Simulation summary

HSEsol+SOC gives TiW$_{2}$Al$_{2}$ (P4/mbm) a volume of 15.0 Å^3/atom.

PET-OMAD-S+D3(BJ) (machine-learned potential) gives Ge$_{2}$TeS$_{2}$Se (Cm) (remark: doubtful: it relaxed to a cell whose proportions differ from the given one's by over 8%) a volume of 26.1 Å^3/atom.

SCAN0 predicts that rock-salt CdS ((111) plane strained biaxially by +1%) has a theoretical bandgap of 2.13 eV. Experimentally, unstrained CdS (phase not stated) has a band gap of 2.3 eV (Pt-loaded photocatalyst).

DFT (r2SCAN) gives Al$_{5}$PBi$_{2}$Sb$_{2}$ (R3m) ((0001) plane strained biaxially by +0.8%) a volume of 28.9 Å^3/atom.

hybrid DFT (HSE06) predicts that Nb$_{2}$Fe (P$\bar{3}$m1) (remark: doubtful: a missing or small moment may come from starting with too little spin, or none) has a minimum optical phonon frequency ω$_{min}$ at the Γ point (imaginary modes negative) of 185.5 cm⁻¹.

DFT (r2SCAN) gives MgCd$_{5}$S$_{2}$Te$_{4}$ (P3m1) (external pressure of 1.5 GPa) a minimum optical phonon frequency ω$_{min}$ at the Γ point (imaginary modes negative) of 18.23 cm⁻¹.

DFT (r2SCAN) predicts that GaAlPSb (P$\bar{4}$m2) (external pressure of 4.5 GPa) has a theoretical bandgap of 0.71 eV.

MACE-MPA-0 (machine-learned potential) predicts that V$_{2}$Ag$_{3}$ (I4/mmm) has a minimum optical phonon frequency ω$_{min}$ at the Γ point (imaginary modes negative) of 59.89 cm⁻¹.

DFT (r2SCAN) predicts that Ti$_{3}$GaC (Cmcm) (uniaxially strained by -1.6% along [001]) has a lattice parameter a of 3.142 Å, a unit-cell parameter b of 10.72 Å, a lattice parameter c of 8.267 Å, a density of 5.373 g/cc, an average distance from each atom to its closest neighbor of 2.225 Å and a shortest bond length from Ti to its first coordination sphere of 2.109 Å.

DFT-PBEsol gives LaAg$_{3}$AuIn (R3m) an incompressibility of 98 GPa.

mBEEF predicts that BeMgGeTe4 (I-4) has a formation energy from the elements of -0.42 eV per atom.

PET-OMat-S (machine-learned potential) gives In4GaP3As2 (Imm2) a formation energy from the elements of -0.24 eV per atom.

DFT-PBEsol predicts that BeCu2Cl4 (I-42m) (at 8 GPa) has a volume of 16.4 Å^3/atom.

hybrid DFT (HSE06) predicts that GaAl$_{3}$P$_{3}$Sb (Cm) (external pressure of 4 GPa) has a theoretical minimum direct band gap of 1.129 eV.

rVV10 gives Pt2Br5ClI2 (Cm) an effective mass of electrons of 0.54 m_e.

r2SCAN-L gives MgGeS$_{2}$ (R$\bar{3}$m) a formation energy from the elements of -0.85 eV per atom.

DFT (LDA) gives Si5Se7 (C2/m) (remark: doubtful: it includes the strain energy of another functional's geometry) a formation energy from the elements of -0.16 eV per atom.

DFT (r2SCAN) predicts that Ti₄AuInN₂ (P6̄m2) has a formation energy from the elements of -1.23 eV per atom.

DFT (r2SCAN) predicts that In5GaAs6 (P-4m2) has a volume of 27.5 Å^3/atom.

DFT-PBEsol gives CdAl$_{4}$As$_{4}$S (R3m) ((0001) plane strained biaxially by +1.5%) (remark: without LO-TO splitting) a highest-frequency Γ mode without LO–TO splitting of 442 cm⁻¹.

DFT (r2SCAN) predicts that HfSnSi$_{2}$O$_{8}$ (I$\bar{4}$m2) has a formation energy from the elements of -2.88 eV per atom.

hybrid DFT (HSE06) gives Ni2GeO4 (Fd-3m) (at 16 GPa) (remark: without LO-TO splitting) a highest-frequency Γ mode without LO–TO splitting of 840 cm⁻¹.

BEEF-vdW gives Ba$_{2}$CaAu (P4/mmm) a formation energy from the elements of -0.39 eV per atom.

SevenNet-0 (machine-learned potential) gives Pb$_{6}$CdSe$_{7}$ (I4/mmm) a volume of 29.4 Å^3/atom.